| crystal | symmetry | method | remark | result |
|---|---|---|---|---|
| IrRh<sub>5</sub>Co<sub>4</sub> | #65 | r²SCAN | not the ground state; doubtful | bulk modulus 220 GPa |
| Ga3AsN2 | P3m1 | HSE | - | calculated band gap 0.00 eV |